Computed values

Crystal & Symmetry & Method & Remark & Formation energy referenced to the Fm$\bar{3}$m phases of Ba$_2$ZnSeO$_6$ and Sr$_2$ZnSeO$_6$ [meV/atom] \\
\hline
BaSrZnSeO6 & F-43m & MACE-MPA-0 (machine-learned potential) & doubtful: the cell and its end members may not have kept one structure & 9.037 \\